When the (01$\bar{1}$1) surface of trigonal MgCrO$_{4}$ in P3$_{1}$21 (treated as non-magnetic) is calculated with r²SCAN, the surface energy is 0.48 J/m².

When the (0001) surface of trigonal Cs$_{3}$Ba$_{5}$Pt$_{4}$Zn$_{3}$C$_{12}$P in P3m1 is calculated with r2SCAN+rVV10, the surface energy is 0.11 J/m².

When the (10$\bar{1}$0) surface of rhombohedral Sc$_{2}$HfTaRu$_{4}$ in R$\bar{3}$m is calculated with r²SCAN, the surface energy is 2.72 J/m².

We ran r²SCAN on the (113) surface of tetragonal LiLa$_{4}$Cu$_{3}$O$_{4}$Se$_{4}$ in P$\bar{4}$2m and found that its surface energy is 0.75 J/m².

We ran GGA-PBEsol on the (110) surface of cubic Ti$_{2}$WNi in Fm$\bar{3}$m (treated as non-magnetic) and found that its surface energy is 2.57 J/m².

When the (100) surface of tetragonal NbPt$_{7}$B in P4/mcc is calculated with LDA, the surface energy is 1.97 J/m².

When the (10$\bar{1}$0) surface of hexagonal Ir$_{2}$SnTe in P$\bar{6}$m2 is calculated with r²SCAN, the surface energy is 0.94 J/m².

We ran r2SCAN+rVV10 on the (01-15) surface of ZnSnP2 in R3m and found that its surface energy is 0.89 J/m².

We ran r²SCAN on the (001) surface of LiTa3O8 in P21/c and found that its surface energy is 0.95 J/m².

We ran r2SCAN+U+rVV10 on the (110) surface of CuMg2O3 in P4/nmm and found that its surface energy is 1.09 J/m².

We ran r²SCAN on the (011) surface of Cu3SeI2 in Imm2 and found that its surface energy is 0.21 J/m².

We ran r²SCAN on a LiAgZn4Al2O8(001) slab in P21/c, monoclinic and found that its surface energy is 0.90 J/m².